compound & symmetry & system & functional & computed electronic band gap [eV] \\
\hline
OsRuAl4 & C2/m & (100) surface, 4.2 Å film & DFT (PBEsol) & 0.00 \\